Calculated properties

formula, symmetry, system, theory, remark, result
"AlF₂(H₂O)–OAl(OH)₂(H₂O) + H2O (aqueous Al–O cleavage, Al₂O₃ cluster model)", -, "3 further explicit waters, in pure water, hydrolysis", ωB97M-V/SMD//B3LYP-D4, "this method missed its lab check; the change with temperature is unreliable; the metal has fewer neighbors than in many solids, so may react far more easily than its film; the metal may hold too few waters; ωB97M-V's barriers on metals are below measured ones; forms with a further bridge, which can be much lower, were left out", "Gibbs energy barrier at 80 °C (largest rise from the reactants or any minimum reached first) 51.2 kJ/mol; log10 of the Eyring rate per bond in s⁻¹ (80 °C, in pure water) 5.3; Gibbs energy barrier at 160 °C (largest rise from the reactants or any minimum reached first) 53.2 kJ/mol; log10 of the Eyring rate per bond in s⁻¹ (160 °C, in pure water) 6.5"
"monoclinic ZrO₂(1̄11), hydroxylated (4.5 bridging OH per nm²)", -, "reaction O-[C4H12NSi]* + MoO2Cl2 → O-MoOCl2(O[C4H12NSi])* at a full inhibitor layer of bis(dimethylamino)dimethylsilane (bound by SiMe2(NMe2)2 + H* → SiC4H12N* + C2H7N; 2.3 per nm²), 1.33 nm² cell, gas at 10 Pa", transition-state theory on r²SCAN+rVV10, "not checked against measurements; from a constrained structure, not a true saddle; the product can fall back, so it assumes a further step that takes 1 s; the reference layer relaxed to a lower form; the top may be a constrained point on the way into the layer; with estimated vibrations", "log10 of the net rate per site in s⁻¹, ignoring competing reactions (250 °C) -16.3; log10 of the net rate per site in s⁻¹, ignoring competing reactions (400 °C) -15.9; log10 of the net rate per site in s⁻¹, ignoring competing reactions (550 °C) -15.7"
adsorbate-free Rh(111), -, "Cl atom (bonded to 3 Rh of the surface) of reacted HCl (split into Cl (on Rh) and H (on Rh)), coverage 1.01 per nm²", RPBE ΔSCF on r²SCAN+rVV10 geometries, other products may be lower, "core-level Cl 2p3/2 binding energy (from the Fermi level, calibrated to one measured line) 198.73 eV"
SiCl₂ adsorbate on Ni(111), -, -, detailed balance with unit sticking on r²SCAN+rVV10//rev-vdW-DF2, the same calculation in rev-vdW-DF2 missed its lab check on binding energies, log10 of the desorption rate constant in s⁻¹ (200 °C) -17.7; log10 of the desorption rate constant in s⁻¹ (300 °C) -11.8; log10 of the desorption rate constant in s⁻¹ (400 °C) -7.6
Si dangling bond with two C back-bonds and one N back-bond near the nitridated SiO2/4H-SiC(11-20) interface, -, "0.6 Å into the 4H-SiC from interface 1, total charge 0, reaction: Si• + H2 → Si-H + H", LC-ωPBE, one path at one site in one model; the same calculation in HSE06 missed its lab check, energy of the initial state relative to the neutral dangling bond alone and H2 in the gas 0.24 eV; energy of the transition state relative to the neutral dangling bond alone and H2 in the gas 0.77 eV; energy of the final state relative to the neutral dangling bond alone and H2 in the gas 0.68 eV; reaction energy from separated reactants to separated products 0.50 eV
vapor-phase conversion of Mo(CO)₅ into MoH(SiH₃)(CO)₅ via SiH₄ oxidative addition, -, -, ωB97X-D3(BJ), "a species has a lower, rearranged form", "Si-H distance (broken bond, in the product) 4.01 Å; Si-H Mayer bond order (broken bond, in the product) 0.00; Mo-Si distance (new bond in the product) 2.60 Å; Mo-Si Mayer bond order (new bond in the product) 0.72; Mo-H distance (new bond in the product) 1.73 Å; Mo-H Mayer bond order (new bond in the product) 0.68"
am-Ga₂O₃, -, "Ga atom (neighbours O at 1.87, 1.87 and 1.92 Å; H at 1.56 Å; nearest metal Ga at 2.85 Å; 1.56 Å from the defect) at an O vacancy holding one H (charge -1; as H on metal; the missing O was bonded to 3 Ga; nearest metals Ga at 1.5 Å, Ga at 1.7 Å, Ga at 2.2 Å, Ga at 2.9 Å and Ga at 3.4 Å)", HSE06 ΔSCF on r²SCAN geometries, "not checked against measurements; a learned potential made the glass; metals trap two of the electrons, and in HSE06 such forms are almost never as stable as charge +1; includes a lasting rearrangement of the glass; without the cell's charged background, about 0.2 eV higher per unit of positive charge", core-level Ga 2p binding-energy shift (relative to its element's mean in the defect-free film) -0.44 eV
hydroxyl-covered monoclinic HfO₂(1̄11) with OH densities of 2.3 nm⁻² (terminal) and 2.3 nm⁻² (bridging), -, "Hf atom (in Cl3Hf; bonded to 3 Cl, and to 3 O of the surface) of reacted HfCl4 (split into Cl3Hf (on Hf and O) and Cl (on Hf)), coverage 0.76 per nm²", HSE06 ΔSCF on r²SCAN+rVV10 geometries, "its lab check passed, but had no case like this; other products may be lower; less sure for a transition metal in a compound", core-level Hf 4f7/2 binding-energy shift (relative to the substrate's own line) 0.62 eV
tetragonal P42/nmc ZrO₂ with Sn substituting 18.8% of the cations, -, "stress-free, one quasi-random Zr26Sn6O64 cell", r²SCAN+rVV10, not checked against measurements, shortest edge of the pseudocubic cell 5.086 Å; middle edge of the pseudocubic cell 5.088 Å; longest edge of the pseudocubic cell 5.256 Å
"Ta(HBr)NBr₄* → TaNBr₄* + HBr* on TaN(101̄1) (ε phase, N-term.)", -, -, rev-vdW-DF2, "the barrier may be too low, as DFT didn't follow the whole path", Ta-Br distance in the transition state (breaking bond) 3.63 Å; magnitude of the transition state's imaginary frequency (rigid slab) 45 cm-1; net Bader charge on the adsorbate in the transition state -1.45 e; zero-point correction to the forward barrier -0.03 eV
gaseous AlF3(PMe3), -, name: trifluoro(trimethylphosphine)aluminium, r²SCAN-D4//ωB97X-D3(BJ), not checked against measurements, vertical ionization energy 10.15 eV; adiabatic ionization energy (the cation is in loosely held pieces) 8.86 eV
reaction Pt(CO)₂(NH₃)(g) → Pt(CO)₂(g) + NH₃(g), -, -, CCSD(T)//ωB97X-D3(BJ), not checked against measurements, bond dissociation energy at 0 K 0.39 eV
gaseous SbH3⁻, -, "doublet, anion of: antimony trihydride", ωB97X-D3(BJ), the ion is at best metastable, harmonic wavenumber (mode 1 of 6 in ascending order) 497 cm-1; harmonic wavenumber (mode 2 of 6 in ascending order) 721 cm-1; harmonic wavenumber (mode 3 of 6 in ascending order) 795 cm-1; harmonic wavenumber (mode 4 of 6 in ascending order) 1020 cm-1; harmonic wavenumber (mode 5 of 6 in ascending order) 1313 cm-1; harmonic wavenumber (mode 6 of 6 in ascending order) 1893 cm-1
substitutional H on an O site in amorphous indium zinc oxide (In/Zn = 1/5), -, "charge +1, with H bonded to Zn at 1.77 Å, Zn at 1.79 Å, Zn at 1.89 Å, and 2.66 Å from the nearest O", r²SCAN, a learned potential made the glass; this method's wavenumbers just missed their lab check, highest harmonic wavenumber of H 1290 cm-1; Bader charge of H -0.47 e
the aqueous cleavage of the Si-O bond of Si(NH2)(OH)2-OSiH3 (a cluster model of silicon oxynitride) by acid hydrolysis with H3O⁺, -, "3 further explicit waters, etchant at 1 mol/L, associative path", r²SCAN-D4/SMD//B3LYP-D4, "this method missed its lab check; probably overstates the barrier, as another protonated group would leave first", "Gibbs energy barrier at 25 °C (largest rise from the reactants or any minimum reached first) 32.4 kJ/mol; log10 of the Eyring rate per bond in s⁻¹ (25 °C, 1 mol/L of etchant) 7.1"
CCN* → CN* + C* on Ni/Si-terminated NiSi(111), -, -, harmonic transition-state theory on rev-vdW-DF2, this method missed its lab check on barriers; the surface itself rearranges, "log10 of the backward rate constant in s⁻¹ (300 °C, per site at unit coverages) 0.6"
gaseous CF3OCF=CF2⁻, -, "doublet, anion of: perfluoro(methyl vinyl ether)", ωB97X-D3(BJ), -, zero-point energy 0.958 eV
wurtzite ZnO, P63mc, "Sc on Zn's site, charge +1, atom: Zn with 4 O at 1.95 to 2.02 Å, 3.2 Å from the defect", PBEsol ΔSCF on r²SCAN geometries, "such values missed their lab check, which had only other elements", core-level Zn 2p binding-energy shift (relative to the perfect crystal) 0.50 eV
a free-standing (111) film of 3 cation layers cut from polar orthorhombic (Pca21) Hf0.5Zr0.5O2, -, "polar axis c, Hf and Zr in alternate planes, with 4 H2O taken up on each face and 1 × (H⁺ taken off on the positive face and H⁺ added on the negative face) per 45 Å² cell", PBEsol on r²SCAN+rVV10 geometries, not checked against measurements, "surface energy (mean of both faces, relative to the crystal and free H2O at 0 K) -0.4 J/m²; energy relative to the bulk monoclinic (P21/c) phase and free H2O at 0 K -133.4 meV per cation; energy of the crystal that it was cut from relative to the bulk monoclinic (P21/c) phase 55.2 meV per cation; energy change from the bare film (per cell, taking up H2O, negative if favorable) -9.537 eV"
a-SiO₂ functionalized with OH at 4.1 groups/nm², -, "C atom (in a molecule with no bond to the surface; bonded to H and 2 N; C-N 1.33 Å) of intact adsorbed 1,2,4-triazole, coverage 0.69 per nm²", PBEsol ΔSCF on r²SCAN+rVV10 geometries, "its lab check passed, but had no case like this; one small patch, and a learned potential made the glass; the surface is metastable, as it has a lower form", "core-level C 1s binding energy (from the vacuum level of the adsorbate-free surface, calibrated to one measured line) 292.83 eV"
polar orthorhombic ZrO₂ (space group 29) with cation-site Sr at 3.12% and compensating O vacancies on 1.56% of the O sublattice, -, "(111) film at -1% biaxial strain, one quasi-random Zr31SrO63 cell", r²SCAN+rVV10, -, mean Born effective charge of Sr 2.66 e; mean Born effective charge of Zr 5.35 e; mean Born effective charge of O -2.67 e
isolated neutral Mg–Mn atom pair, -, "lowest electronic state found, head-on collision, by centre-of-mass energy", scalar-relativistic LDA, not checked against measurements, distance of closest approach (at 1 eV) 2.052 Å; distance of closest approach (at 3 eV) 1.775 Å; distance of closest approach (at 10 eV) 1.420 Å; distance of closest approach (at 30 eV) 1.149 Å; distance of closest approach (at 100 eV) 0.881 Å; distance of closest approach (at 300 eV) 0.633 Å
an isolated pair of neutral Kr and Sn atoms, -, "lowest electronic state found, positive if the Sn end is positive", scalar-relativistic r²SCAN, -, dipole moment (2.2 Å apart) -3.62 D; dipole moment (2.4 Å apart) -2.98 D; dipole moment (2.6 Å apart) -2.39 D; dipole moment (2.8 Å apart) -1.86 D; dipole moment (3 Å apart) -1.42 D; dipole moment (3.25 Å apart) -0.99 D
Al, #225, Pt substituting for Al at the (111) coherent twin boundary, PBEsol on rescaled r²SCAN geometries (VASP), not checked against measurements, "segregation energy (on the site nearest the fault plane, negative if bound) 0.000 eV; segregation energy (on the lowest site near the fault, negative if bound) -0.029 eV"
"atomic O adsorbed on GaAs(100)-(2×2), ending in As dimers with one H each", -, "coverage 0.78 per nm², reacted: OH (with H from the surface, on As)", HSE06-D3//r²SCAN+rVV10, not checked against measurements; other products may be lower, reactive adsorption energy from the gas (negative if exothermic) -4.82 eV
"SiCO glass without hydrogen (carbon content 9 at.%, represented by Si₄₂C₁₀O₆₄)", -, "reaction Si-C + H2 → Si-H + H-C of one molecule with one Si-C bond, mean over 3 typical bonds", r²SCAN on r²SCAN+rVV10 geometries, the same calculation in r2SCAN+rVV10 missed its lab check on reaction energies; the glass is a bond-switching model, "reaction energy (from the free gas and the empty glass, negative if favourable) 1.21 eV"
"F-modified α-Al₂O₃(0001) with 15.3 nm⁻² bridge-bonded F, after 2:1 F-for-O substitution of 2.9 O nm⁻²", -, "removal of one surface atom as AlF3(g), 1.37 nm² cell", r²SCAN+rVV10, "not checked against measurements; a rebuilt layer, which a real surface needn't reach; an upper bound", "removal energy (at the easiest site found, with any ligands taken from the surface) 2.94 eV"
clean copper (111) surface, -, "reaction Hf(OtBu)4 → Hf(OtBu)3* + OtBu* (Hf(OtBu)4 = tetrakis(tert-butoxo)hafnium) at a full inhibitor layer of 3-hexyne (bound by hexyne → C6H9* + ½ H2; 2.7 per nm²), 1.48 nm² cell", r²SCAN+rVV10, not checked against measurements, reaction energy (from the separated reactants to the adsorbed products) 2.72 eV
an isolated pair of neutral Ni and Sr atoms, -, "lowest electronic state found, relative to the separate atoms", scalar-relativistic MP2, not checked against measurements, interaction energy (0.8 Å apart) 300.5 eV; interaction energy (0.9 Å apart) 173.5 eV; interaction energy (1 Å apart) 103.4 eV; interaction energy (1.1 Å apart) 62.32 eV; interaction energy (1.2 Å apart) 37.11 eV
adsorbate-free Ru(0001), -, "C atom (bonded to O and Ru, and to 3 Ru of the surface; one of 3 alike) of intact adsorbed tricarbonyl(2,3-dimethylbutadiene)ruthenium, coverage 0.99 per nm²", r²SCAN on r²SCAN+rVV10 geometries, "at best metastable, as a reacted form is lower", "Bader charge of C (ground state) 0.43 e; Bader charge of C (with the core hole, counting its charge) -0.26 e; adsorbate's gain of Bader electrons with the core hole (which overstates the charge transfer) 1.07; range of the initial-state C 1s shifts over the like atoms (highest less lowest) 0.13 eV"
CoCl₂ surface with (101̄4) orientation, -, "reaction Co(CH3)* + Cl* + CH4(g) → Co(CH3)2* + HCl(g) at a top Co atom (originally bonded to 5 Cl), 1.49 nm² cell", RPBE//r²SCAN+rVV10, not checked against measurements; another spin state is close in energy; its electronic state is in doubt, reaction energy of the ligand's uptake 1.01 eV
gas-phase reaction Si(NMe2)(OiPr)3 → Si(NMe2)(OiPr)2 + OiPr, -, -, r²SCAN-D4//PBE0-D3(BJ), not checked against measurements, bond dissociation enthalpy at 298 K 485.3 kJ/mol